DFT results

Formula; Space group; System; Method; Remark; Cleavage energy Ecl [J m-2]
2H-tin disulfide; -; freestanding sheet, 3 ML; PET-OMAD-S+D3(BJ) (machine-learned potential); -; 0.5
In₂SbBi; No. 99; freestanding sheet, 1 ML; PBE+D3(BJ); -; 0.8
MoSeTe; No. 8; freestanding sheet, 3 ML; PBE+D3(BJ); -; 0.6
MnBi2Te4; R-3m; sheet, 2 layers; SevenNet-l3i5+D3(BJ) (machine-learned potential); -; 0.5
SnCuO₂; No. 99; freestanding sheet, 3 ML; DFT (LDA); doubtful; 0.5
Ge₂RhVTe₆; No. 146; freestanding sheet, 1 ML; PBE+D3(BJ); -; 0.5
trigonal antimony triiodide; -; freestanding sheet, 1 ML; PET-OMat-S+D3(BJ) (machine-learned potential); -; 0.2
rhombohedral boron nitride; -; freestanding sheet, 4 ML; rev-vdW-DF2; -; 0.4